{"compound": "gas-phase reaction Ga(nacnac)3 → Ga(nacnac)2 + nacnac", "system": "nacnac: N,N'-dimethyl-2,4-pentanediiminato", "method": "ωB97M-V//PBE0-D3(BJ)", "remark": "not checked against measurements; the program warned about an electronic state", "ΔH_diss(298 K) of the bond [kJ mol⁻¹]": 329.4, "ΔG_r at 298 K and 1 bar [kJ mol⁻¹]": 247, "ΔG_r at 500 K and 1 bar [kJ mol⁻¹]": 193, "ΔG_r at 700 K and 1 bar [kJ mol⁻¹]": 141}
{"compound": "gas-phase reaction Mg(iPr-amd)2 → Mg(iPr-amd) + iPr-amd", "system": "iPr-amd: N,N'-diisopropylacetamidinato", "method": "PBE0-D3(BJ)", "remark": "not checked against measurements", "ΔH_diss(298 K) of the bond [kJ mol⁻¹]": 426.2, "ΔS_rxn at 298 K and 1 bar [J/(mol K)]": 214}
{"compound": "the gas-phase reaction ZrCl3I → ZrCl3 + I", "method": "ωB97M-V//PBE0-D3(BJ)", "remark": "not checked against measurements", "ΔH_diss(298 K) of the bond [kJ mol⁻¹]": 310.6, "ΔG_r at 298 K and 1 bar [kJ mol⁻¹]": 271, "ΔG_r at 500 K and 1 bar [kJ mol⁻¹]": 244, "ΔG_r at 700 K and 1 bar [kJ mol⁻¹]": 217}
{"compound": "gas-phase reaction SiH3Et → SiH3 + Et", "method": "ωB97M(2)//PBE0-D3(BJ)", "ΔH_diss(298 K) of the bond [kJ mol⁻¹]": 359.1}
{"compound": "the gas-phase reaction NbF4I → NbF4 + I", "method": "PBE0-D3(BJ)", "remark": "not checked against measurements", "ΔH_diss(298 K) of the bond [kJ mol⁻¹]": 205.3, "ΔS_rxn at 298 K and 1 bar [J/(mol K)]": 133}
{"compound": "the gas-phase reaction AuMe3(CNMe) → AuMe3 + CNMe", "system": "CNMe: methyl isocyanide", "method": "CCSD(T)//PBE0-D3(BJ)", "ΔH_diss(298 K) of the bond [kJ mol⁻¹]": 133.3}
{"compound": "the gas-phase reaction CoCl → Co + Cl", "method": "PBE0-D3(BJ)", "ΔH_diss(298 K) of the bond [kJ mol⁻¹]": 353.1, "ΔS_rxn at 298 K and 1 bar [J/(mol K)]": 101}
{"compound": "gas-phase reaction GeH2(NMe2)2 → GeH2(NMe2) + NMe2", "method": "ωB97M(2)//PBE0-D3(BJ)", "remark": "not checked against measurements", "ΔH_diss(298 K) of the bond [kJ mol⁻¹]": 302.7}
{"compound": "gas-phase reaction BMe2(OH) → BMe(OH) + Me", "method": "ωB97M(2)//PBE0-D3(BJ)", "remark": "not checked against measurements", "ΔH_diss(298 K) of the bond [kJ mol⁻¹]": 436.6}
{"compound": "gas-phase reaction GeCl2(PMe3) → GeCl2 + PMe3", "method": "ωB97M-V//PBE0-D3(BJ)", "remark": "not checked against measurements", "ΔH_diss(298 K) of the bond [kJ mol⁻¹]": 102.5, "ΔG_r at 298 K and 1 bar [kJ mol⁻¹]": 56, "ΔG_r at 500 K and 1 bar [kJ mol⁻¹]": 23, "ΔG_r at 700 K and 1 bar [kJ mol⁻¹]": -10}
{"compound": "gas-phase reaction MnCp(vtms)(CO)2 → MnCp(vtms)(CO) + CO", "system": "vtms: vinyltrimethylsilane", "method": "ωB97M-V//PBE0-D3(BJ)", "remark": "this method missed its lab check; the functionals disagree widely", "ΔH_diss(298 K) of the bond [kJ mol⁻¹]": 119.2, "ΔG_r at 298 K and 1 bar [kJ mol⁻¹]": 68, "ΔG_r at 500 K and 1 bar [kJ mol⁻¹]": 32, "ΔG_r at 700 K and 1 bar [kJ mol⁻¹]": -3}
{"compound": "gas-phase reaction InMe2(NSi2H6) → InMe2 + NSi2H6", "system": "NSi2H6: disilylamido", "method": "ωB97M(2)//PBE0-D3(BJ)", "remark": "not checked against measurements", "ΔH_diss(298 K) of the bond [kJ mol⁻¹]": 371.3}
{"compound": "the gas-phase reaction WOF4(AsH3) → WOF4 + AsH3", "method": "CCSD(T)//PBE0-D3(BJ)", "ΔH_diss(298 K) of the bond [kJ mol⁻¹]": 36.0}
{"compound": "the gas-phase reaction PMe2 → PMe + Me", "method": "ωB97M-V//PBE0-D3(BJ)", "ΔH_diss(298 K) of the bond [kJ mol⁻¹]": 291.8, "ΔG_r at 298 K and 1 bar [kJ mol⁻¹]": 248, "ΔG_r at 500 K and 1 bar [kJ mol⁻¹]": 219, "ΔG_r at 700 K and 1 bar [kJ mol⁻¹]": 189}
{"compound": "gas-phase reaction BiHCl2 → BiCl2 + H", "method": "r²SCAN-D4//PBE0-D3(BJ)", "remark": "not checked against measurements", "ΔH_diss(298 K) of the bond [kJ mol⁻¹]": 217.6}
{"compound": "gas-phase reaction TiCp(OH)3 → TiCp(OH)2 + OH", "method": "ωB97M(2)//PBE0-D3(BJ)", "remark": "not checked against measurements", "ΔH_diss(298 K) of the bond [kJ mol⁻¹]": 395.0}